Simulation summary

r²SCAN shifted to the HSE06 gap predicts that ZrCoRbS3 (P21/m) has a calculated absorption onset relative to the band gap of 0.12 eV, a photon energy hν at the 10 per micron onset of direct absorption of 1.84 eV, a linear absorption coefficient (direct transitions, 589 nm) of 5.8 per μm and an ideal PCE at 0.5 μm absorber thickness (direct transitions only) of 28.3 %.

r²SCAN gives TaCaSbO6 (P-31c) a Vzz at the O nucleus of 6.33 ×10²¹ V/m², an EFG asymmetry (O) of 0.38, an unsigned quadrupole coupling constant (QCC) of O of 3.92 MHz and a highest O NQR frequency of 1.14 MHz.

r²SCAN predicts that spinel TiCrCuS4 (Imma) has a net magnetic moment μ of 0.00 μ_B/atom.

r²SCAN predicts that Y2Pd3Ge5 (Ibam) has an average QTAIM charge of Y of 1.74 e, an average QTAIM charge of Pd of -0.82 e and an average QTAIM charge of Ge of -0.21 e.

r²SCAN gives WPtCsO6 (Imma) an O 2p electron count per atom (filled states) of 4.8 and a centroid of the occupied O 2p PDOS (EF = 0) of -3.13 eV.

r²SCAN gives TaZr3Si2 (Fmm2) a Zr 4d electron count per atom (filled states) of 3.2, a centroid of the occupied Zr 4d PDOS (EF = 0) of -1.89 eV, a Ta 5d electron count per atom (filled states) of 4.0, a centroid of the occupied Ta 5d PDOS (EF = 0) of -1.85 eV, a Si 3p electron count per atom (filled states) of 3.0 and a centroid of the occupied Si 3p PDOS (EF = 0) of -3.37 eV.

r²SCAN gives In2Pt3Mg3 (P63/mcm) a small-sphere absorption in water over the 400–700 nm range of 24 μm²/μm³ and a small-sphere absorption in water over the 700–1350 nm range of 2.7 μm²/μm³.

r²SCAN+rVV10 predicts that AcLaRb2Se4 (P2/m) has a nearest-neighbour La–Se distance of 3.04 angstrom, a nearest-neighbour Ac–Se distance of 3.11 angstrom and a nearest-neighbour Rb–Se distance of 3.45 angstrom.

r²SCAN predicts that Ni4HfB4 (P42/nmc) has a Vzz at the Hf nucleus of -10.6 ×10²¹ V/m², an EFG asymmetry (Hf) of 0.00, an unsigned quadrupole coupling constant (QCC) of Hf of 863 MHz, a highest Hf NQR frequency of 185 MHz, a Vzz at the Ni nucleus of 2.01 ×10²¹ V/m² and an EFG asymmetry (Ni) of 0.12.

r²SCAN predicts that NiMg2Ba (Cmcm) has an orbital-resolved DOS at EF for Ba 5d (eV⁻¹ per Ba atom) of 0.95 and an orbital-resolved DOS at EF for Ni 3d (eV⁻¹ per Ni atom) of 0.50.

r²SCAN+U gives PuAgKBr6 (P-31c) an E_VBM − E_VBM(opposite spin) of 0.09 eV and an energy of the other spin channel's band edge above the conduction band minimum of 1.26 eV.

r²SCAN predicts that TiMnGa (P63/mmc) has a product of resistivity and electron mean free path along the least favourable axis of 23.5 ×10⁻¹⁶ Ω m² and a transport spin polarization Pt of 69 %.

r²SCAN gives Hf3Ni4As4 (Pm) an elastic tensor component C44 of 79.0 GPa, an elastic tensor component C55 of 61.2 GPa, an elastic tensor component C66 of 78.2 GPa, an elastic tensor component C15 of 4.4 GPa, an elastic tensor component C25 of 5.4 GPa and an elastic tensor component C35 of 10.6 GPa.

r²SCAN gives lithium zinc thiophosphate (I-4) an elastic tensor component C16 of -3.6 GPa.

r²SCAN gives Sn3Ti5S (P63/mcm) a reflectivity (450 nm) of 45 %, a reflectivity (550 nm) of 45 %, a reflectivity (633 nm) of 51 % and a reflectivity (650 nm) of 51 %.

r²SCAN gives Ni2CrSi3 (Pmc21) a mean Cr Bader volume of 10.4 Å^3, a mean Ni Bader volume of 12.1 Å^3 and a mean Si Bader volume of 12.3 Å^3.